Calculated properties

We ran HSEsol on Ni2V2O7 (C2/c) (remark: not the ground state) and found that its net magnetic moment is 0.36 μB per atom.
When the (100) surface of BaSnNb2O8 (C2/m) (13.5 Å film) is calculated with HSE06, the mean distance to the nearest neighbour is 1.896 Å, the distance between the film's outermost nuclei is 12.77 Å and the shortest distance between two atoms is 1.722 Å.
We ran HISS on the (001) face of CsTeSe3 (P21/c) (film 6.5 angstroms in thickness) and found that its computed band gap is 1.20 eV.
When the (100) face of Ti2Pt (I4/mmm) (film 9.4 angstroms in thickness) is calculated with HSE06 (remark: doubtful: it includes the strain energy of another functional's geometry), the surface energy is 2.38 J/m².
We ran r2SCAN+D3(BJ) on a substitutional arsenic impurity at the selenium site (site 1 of 4) in YPSe4 (P-1) (1-in-16 replacement) and found that its lattice constant a is 6.726 Å, its lattice constant b is 6.905 Å, its lattice constant c is 6.933 Å, its mean distance from the doped site to its nearest neighbour is 2.248 Å and its change in volume per atom is -1.562 %.
When the (010) face of La3Rh4Ga2 (C2/m) (film 4.2 angstroms in thickness) is calculated with HSE06, the work function is 3.19 eV.
We ran PBEsol on the (110) surface of Ti8N3O2 (C2/m) (5.0 Å film) and found that its density of states within about 0.2 eV of the Fermi level is 0.937 states/eV per atom.
We ran vdW-DF3-opt2 on the (11-20) face of Zr2AgZn6 (P6/mmm) (film 7.6 angstroms in thickness) and found that its work function is 4.69 eV.
We ran r2SCAN+SOC on γ-trititanium pentaoxide (C2/c) (remark: doubtful: a missing or small moment may come from starting with too little spin, or none) and found that its density of states within about 0.4 eV of the Fermi level is 0.673 states/eV per atom.
When a substitutional ruthenium impurity at the hafnium site in 1T-hafnium(IV) selenide (with 11.1% ruthenium) is calculated with rVV10 (remark: doubtful: the moment doesn't fit the electron count, so bands are partly filled on this k-mesh), the net spin moment of the cell is 1.654 μB and the largest spin moment on one atom is 0.852 μB.
When In4Sb4SeS3 (Cm) is calculated with r2SCAN+D3(BJ), the mean electron effective mass is 0.39 electron masses.
When the (100) face of TiPdAu2 (Pmmn) (film 9.4 angstroms in thickness) is calculated with r2SCAN, the surface energy is 1.39 J/m².
We ran r2SCAN on a neutral titanium vacancy (site 1 of 2) in ScTi3 (Pmmn) (Ti-rich limit, 32-atom supercell) and found that its formation energy is 2.40 eV.
When La3Rh2CuIn3 (P-62m) is calculated with PBEsol, the elastic constant C33 is 133.0 GPa, the elastic constant C44 is 45.96 GPa, the Poisson's ratio (Hill average) is 0.320, the longitudinal speed of sound in a polycrystal is 4.000 km/s, the transverse speed of sound in a polycrystal is 2.059 km/s and the elastic Debye temperature is 243.8 K.
We ran TM on a substitutional chlorine impurity at the sulfur site in InHS (P-1) (1-in-8 replacement) (remark: doubtful: it includes the strain energy of another functional's geometry) and found that its substitution energy is 0.59 eV.
When ordered In0.5GaAl0.5Se3 (C2/c) is calculated with PET-OMat-S+D3(BJ) (machine-learned potential), the lowest optical phonon at the zone centre (negative if imaginary) is -34.99 cm⁻¹.